Simulation summary

Q: What does r2SCAN with the RPA's correction give for a neutral Ga vacancy defect in Ga₂GeN₄Zn (I4̄2m, tetragonal)?
A: The RPA-corrected gallium vacancy formation energy is 8.22 eV.